HSE06 at r²SCAN's lattice predicts that Ge on Si's site next to interstitial H in 4H-SiC in P63mc (4H polytype, charge +1, Cs symmetry) has a bond length H-C (at the defect) of 1.114 Å.